compound  symmetry  system  functional  work function φ [eV]  lab value
(31$\bar{3}$) η2-AlCu surface  -  -  RPBE  4.46  -
(0001) Ga$_{2}$Nb$_{2}$TaC$_{2}$ surface  P6$_{3}$/mmc  -  r2SCAN  4.40  -
(001) Bi$_{4}$GaW$_{4}$Ta$_{9}$Cs surface  Pmma  -  r2SCAN  4.88  -
(041) ZrSiO surface  Cmcm  -  r2SCAN  3.99  -
(100) TiZr$_{2}$Si surface  P4$_{2}$/n  -  r2SCAN  3.58  -
ZrTi2N3  Immm  (010) surface  r2SCAN  2.54  -
(01$\bar{3}$) Ti$_{5}$N$_{4}$ surface  P$\bar{1}$  -  r2SCAN  2.96  -
(10$\bar{1}$2) Ta$_{2}$ScMgN$_{4}$ surface  P$\bar{3}$m1  -  r2SCAN  4.22  -
(10$\bar{1}$1) Co$_{6}$TiGe$_{6}$ surface  P6/mmm  -  r2SCAN  4.71  -
(110) C1b NiMnSb surface  -  -  r2SCAN  4.54  -
D022 VAl3  I4/mmm  (112) surface  r2SCAN+rVV10  4.41  -
LuPt5Si  P4/mmm  (111) surface  r2SCAN  4.76  -
(110) Co$_{4}$Fe$_{5}$ surface  I4/mmm  -  r2SCAN  4.90  -
BaCu4Ag  Cmmm  (010) surface  r2SCAN  2.58  -
(103) IrV$_{7}$ surface  I4/mmm  -  r2SCAN  3.93  -
(111) CaB$_{6}$ surface  Pm$\bar{3}$m  -  r2SCAN  4.65  CaB6 (Pm-3m): work function = 2.9 eV (effective Richardson value, thermionic emission)
(11$\bar{1}$) Al$_{2}$Ti surface  C2/m  -  PBEsol  4.48  -
(211) Cu$_{3}$NaO$_{4}$ surface  Pm$\bar{3}$n  -  r2SCAN+U+rVV10  5.60  -
VAl2Ge  I4/mmm  (213) surface  r2SCAN  4.41  -
(211) WV surface  Fd$\bar{3}$m  -  PBEsol  4.17  -
LaTi3NbN5  Pmmn  (106) surface  PBEsol  3.04  -
(221) In$_{3}$Cu$_{3}$Pd$_{4}$Ni$_{2}$ surface  P$\bar{1}$  NM calculation  r2SCAN  4.64  -
(112) FeWSi surface  Pnma  -  r2SCAN  4.66  -
(210) GaCuBa surface  P2$_{1}$3  -  r2SCAN  2.97  -
ReFeB4  Pmma  (001) surface  PBEsol  4.96  -
(0001) Sc$_{7}$Tl$_{2}$N$_{6}$ surface  P6$_{3}$/mmc  -  r2SCAN+rVV10  4.47  -
(01$\bar{1}$2) Th$_{2}$KTe$_{2}$Se surface  P$\bar{3}$m1  -  r2SCAN  2.66  -
(112) Ga$_{3}$Cu$_{2}$Hf$_{2}$ surface  Cmcm  -  r2SCAN  4.47  -
(221) B2 TlMg surface  -  -  r2SCAN  3.80  -
(10$\bar{1}$0) Al$_{3}$Cu$_{2}$ surface  P$\bar{3}$m1  -  r2SCAN  4.51  -
(201) Ti$_{2}$Zr$_{3}$Si$_{3}$ surface  Pnma  -  r2SCAN  3.70  -
(12$\bar{3}$2) CoFe$_{3}$Zr$_{2}$ surface  R$\bar{3}$m  -  r2SCAN  3.74  -